Zn2SeS in #160, (01-18) slab
functional: DFT-r2SCAN
surface energy: 0.5 J/m2

CuTiHf in #194, (10-13) slab
functional: DFT-r2SCAN
surface energy: 1.9 J/m2

HfCuCsSe3 in #63, (130) slab
functional: DFT-r2SCAN
surface energy: 0.3 J/m2

Ta2Pb2O7 in #15, (001) slab
functional: r2SCAN+rVV10
surface energy: 0.9 J/m2